First-principles data

KSc2F7 [Cmmm], Mg on Sc's site by DD-RSH-CAM (remark: further charges may be stable) => trap level Et − Ev (0/-1) 4.45 eV, trap depth Ec − Et (0/-1) 8.48 eV